PBE0-D3(BJ) run on gaseous GeH3(OtBu) finished: closest Ge-H separation between the central atom and its ligands = 1.523 Å, longest Ge–H distance from central atom to ligand = 1.533 Å, Ge-O bond length (central atom to ligand) = 1.775 Å, intrinsic atomic orbital charge on the central Ge = 0.73 e, Bader partial charge on the Ge centre = 1.68 e
PBE0-D3(BJ) run on gaseous GeH2(thf), thf: tetrahydrofuran finished: closest Ge-H separation between the central atom and its ligands = 1.591 Å, longest Ge–H distance from central atom to ligand = 1.601 Å, Ge-O bond length (central atom to ligand) = 2.141 Å, intrinsic atomic orbital charge on the central Ge = 0.06 e, Bader partial charge on the Ge centre = 0.80 e